First-principles data

Compound	Space group	System	measured	Theory	Remark	Result
Cr2F3Cl3	R3, rhombohedral	two-dimensional (2D) nanosheet, layer count 1	-	rev-vdW-DF2	-	E_form -1.9 eV per atom
2H-SnS2	-	two-dimensional (2D) nanosheet, layer count 1	SnS2 (P-3m1): electron affinity 4.16 eV (single crystal, 300 K, slight surface contamination, possible band bending, XPS and IPES)	LDA	-	CBM depth below vacuum 5.5 eV
demicheleite-(I) (BiSI)	Pnma, orthorhombic	Te substitutional on I, on 1 of 8 sublattice sites	-	rev-vdW-DF2	-	total spin magnetic moment of the cell 0.998 μB; highest spin magnetic moment among all atomic sites 0.364 μB
Zn2CdO3	Imm2, orthorhombic	(010) facet, 20.4 Å thick	-	PBE0@PBE	-	CBM depth below vacuum 5.5 eV
Zr2BC	R-3m	(10-10) surface, 3.9 Å film	-	WC	doubtful: it includes the strain energy of another functional's geometry	E_surf 2.7 J/m2
Mg3H2Cl4	-	(100)-oriented slab, slab thickness of about 7 Å, indexed in the ordered cell, Cl atoms nearest the surface replaced with I	-	SCAN	-	ionisation energy 5.9 eV
ZnMn2Cd3O6	Cm, monoclinic	-	-	PBE	-	volume 15 A^3/atom
AlGaNP	Cm, monoclinic	(010) facet, 8.7 Å thick	-	HSE06@PBE	-	theoretical energy gap 1.7 eV
Ir2Co2C	P4/mmm, tetragonal	-	-	LDA	doubtful	E_form 0.4 eV per atom
orthorhombic MgSiN2	Pna21, orthorhombic	(100) facet, 5.3 Å thick	-	PBE	-	ionisation energy 4.8 eV
Ni2GeSi	Pmn21	(010) surface, 15.8 Å film	-	PBEsol	-	mean nearest-neighbour (NN) spacing 2.301 angstrom; geometric slab thickness excluding atomic radii 14.94 angstrom; min. internuclear distance 2.246 angstrom
In3AlP2O10	P1, triclinic	-	-	r²SCAN+rVV10	doubtful: it includes the strain energy of another functional's geometry	In2PO5–Al2PO5 mixing energy (P-1 endmembers as reference) 30.76 meV atom⁻¹
LaB4C2	Amm2, orthorhombic	neutral vacancy on the C sublattice, 28-site supercell	-	PBE	-	N(E) within ~0.4 eV of E_F 0.149 states/eV per atom
HfRbKCl6	F-43m, cubic	-	-	r2SCAN	-	theoretical energy gap 4.5 eV
Al3In3SbP2As3	P31m, trigonal	(10-10) facet, 18.6 Å thick	-	HSE06@PBE	-	ionisation energy 5.3 eV
In5P2As3	Cm, monoclinic	neutral vacancy on the In sublattice (site 5 of 5), 30-site supercell	-	PBEsol	-	mean radial shift ⟨Δr⟩ of the defect's first neighbours (negative if inward) -0.186 angstrom; largest atomic shift in the host crystal 0.317 angstrom
Te8S	C2, monoclinic	(100) facet, 7.4 Å thick	-	PBEsol	-	E_surf 0.2 J/m2
WGeSi	-	(010) film, about 8 Å thick ({001} on the underlying tetragonal axes), with Pd for the outermost Ge	-	PBE	-	electron work function 4.4 eV
Al2Ga2InSb5	R3m, rhombohedral	(11-20) facet, 8.9 Å thick	-	r2SCAN	-	ionisation energy 4.9 eV
MnWO4	P2/c	(001) surface, 10.0 Å film	-	PBEsol	-	highest spin magnetic moment among all atomic sites 4.355 μB
Al2GaInN4	P-42m, tetragonal	neutral vacancy on the Ga sublattice, 32-site supercell	-	PBEsol	-	total spin magnetic moment of the cell 3 μB; highest spin magnetic moment among all atomic sites 0.420 μB
PbGeSSe	Pmn21, orthorhombic	(100) facet, 4.1 Å thick	-	LDA	-	ionisation energy 5.1 eV
rhombohedral BN	-	two-dimensional (2D) nanosheet, layer count 1	-	MS2	-	average electron effective mass 0.95 m0
ZnHg2CdS4	Cm, monoclinic	(010) facet, 4.1 Å thick	-	PBE	-	CBM depth below vacuum 4.1 eV